Simulation summary

Ag2Al9Ca3 (C2/m), neutral N_i center, 28-atom cell
functional: MS-PBEl
DOS within ~0.4 eV of EF: 0.249 states/eV per atom